Simulation summary

HSE12s gives Nb2B in R-3m an average volume per atom of 14.1 Å³ per atom. PBEsol gives CaMnSe2O8 in C2/m a VRH shear modulus G of 26.95 GPa, an isotropic Young's modulus in the Voigt–Reuss–Hill (VRH) scheme of 68.70 GPa, a largest local spin magnetic moment μ_spin of 4.171 μB, a Poisson's ratio (Hill) of 0.275, a speed of sound (longitudinal, polycrystalline) of 4.802 km/s and a polycrystalline transverse sound velocity of 2.676 km/s. N12 gives Nb2Co in I4/mmm a min. optical phonon freq. at Γ (imag. as negative) of 148.5 cm-1. HSE06 predicts that PbSe2 in Pa-3 (-1.2% biaxial strain in the (111) plane) has an average volume per atom of 31.4 Å³ per atom. MACE-MPA-0 (machine-learned potential) gives FeCr2SnO6 in R3, rhombohedral an average volume per atom of 11.2 Å³ per atom. r2SCAN predicts that Sr2Ag2AsPO8 in Amm2, orthorhombic (+2% [010] uniaxial strain) (remark: without LO-TO splitting) has an ω_max(Γ) of 1011 cm-1. PET-OMAD-S (machine-learned potential) predicts that TaRhIr2 in P4/mmm has an elastic constant C44 of 224.9 GPa, a Poisson's ratio (Hill) of 0.241, a speed of sound (longitudinal, polycrystalline) of 5.339 km/s, a polycrystalline transverse sound velocity of 3.120 km/s and an elastic-constant Debye temperature TD of 422.6 K. r2SCAN gives SrPt3In2 in P6/mmm, hexagonal an average DOS within approximately ±0.2 eV of the Fermi level of 0.267 states/eV per atom. PBEsol+DMFT predicts that ScCo3B2 in P6/mmm, hexagonal has a maximum long-time d-shell magnetic moment in the paramagnetic phase of 0.123 μB, an instantaneous d-shell moment (maximum over sites) of 1.409 μB and a quasiparticle mass enhancement of 1.298. PBEsol gives Rh2ZnB2 in I4/mmm, tetragonal a bulk modulus K of 222 GPa. PBEsol predicts that CsSrCO3F in P-6m2, hexagonal has an elastic constant C33 of 88.03 GPa, an elastic constant C44 of 15.55 GPa, a Poisson's ratio (Hill) of 0.305, a speed of sound (longitudinal, polycrystalline) of 4.311 km/s, a polycrystalline transverse sound velocity of 2.284 km/s and an elastic-constant Debye temperature TD of 293.8 K. r2SCAN predicts that ordered Rb0.5K0.5Cl in Fm-3m, cubic has a theoretical smallest direct gap of 5.894 eV. PBEsol predicts that ordered CdS0.5Se0.5 in P-4m2, tetragonal ((110) in-plane biaxial strain of +3%) has an energy difference ΔE with respect to the unstrained lattice of 6.276 meV per atom and a half-trace of the in-plane stress tensor (compression negative) of 1.254 GPa. GFN1-xTB (tight binding) predicts that V4C3 in Cmmm, orthorhombic (remark: without LO-TO splitting) has an ω_max(Γ) of 534 cm-1. r2SCAN predicts that MgAg2SbS4 in I-42m, tetragonal has a formation energy per atom of -0.48 eV atom⁻¹. PET-MAD-S 1.6 (machine-learned potential) predicts that SiC in Imm2, orthorhombic (at p = 8 GPa) has a min. optical phonon freq. at Γ (imag. as negative) of 335.4 cm-1. CAM-B3LYP predicts that La2ScInO6 in R-3 (on the lattice of La2AlInO6) has a theoretical Eg of 9.44 eV. PBEsol gives Zn3Zr2TiN6 in C2/m, monoclinic a bulk modulus K of 136 GPa. HSE12s predicts that Sr4GeS5 in I4, tetragonal (at p = 4 GPa) has a theoretical Eg of 2.77 eV. PBEsol predicts that TiIrZnAl in F-43m, cubic (remark: without LO-TO splitting) has an ω_max(Γ) of 296 cm-1. PBEsol predicts that K2NaAgF6 in Fm-3m, cubic (remark: doubtful: a missing or small moment may come from starting with too little spin, or none) has a formation energy per atom of -2.08 eV atom⁻¹. r2SCAN predicts that ZrTaAlC in Cm has an average volume per atom of 15.7 Å³ per atom. PBEsol predicts that KErS2 in R-3m (remark: not the ground state) has a lattice parameter a of 3.993 Å, a c-axis length of 21.52 Å, a volumetric mass density of 4.532 g/cc and a ⟨dNN⟩ of 2.825 Å. Experimentally, it has a = 3.993, c = 21.77 Å (α-NaFeO2 type, X-ray diffraction). PET-OMAD-S (machine-learned potential) gives Hf2S in P-3m1, trigonal (remark: without LO-TO splitting) an ω_max(Γ) of 365 cm-1. MACE-MPA-0+D3(BJ) (machine-learned potential) gives YSc2InN4 in R3m, rhombohedral a VRH shear modulus G of 123.4 GPa, an isotropic Young's modulus in the Voigt–Reuss–Hill (VRH) scheme of 302.5 GPa, an elastic constant C11 of 372.5 GPa, an elastic constant C12 of 109.7 GPa, an elastic constant C13 of 92.94 GPa and an elastic constant C33 of 324.3 GPa. r2SCAN predicts that LaScS2 in R3m, rhombohedral (lattice parameters set to LaYS2 values) (remark: doubtful) has a Fermi-surface average of vF of 2.942 10⁵ m/s. PBEsol gives In3GaP3As in Amm2, orthorhombic a formation energy per atom of -0.24 eV atom⁻¹. LDA predicts that In2Al2N3As in Pmm2 has a formation energy per atom of -0.60 eV atom⁻¹. HSE06 predicts that SbRhF6 in R-3 (remark: doubtful: it relaxed to a cell whose proportions differ from the given one's by over 8%) has a theoretical smallest direct gap of 3.526 eV. PBEsol+D3(BJ) gives MgSbSe2I in C2/m (+0.8% uniaxial strain along [100]) a theoretical Eg of 1.23 eV. r2SCAN+rVV10 predicts that HfSeTe in C2/m, monoclinic has a lattice parameter a of 14.50 Å, a unit cell dimension b of 3.872 Å, a c-axis length of 6.681 Å, a volumetric mass density of 7.534 g/cc, a ⟨dNN⟩ of 2.737 Å and an angle β between the conventional lattice vectors a and c of 115.2 deg. HSE06 gives MgInCu in P4/nmm, tetragonal (remark: doubtful) an average DOS within approximately ±0.2 eV of the Fermi level of 0.291 states/eV per atom.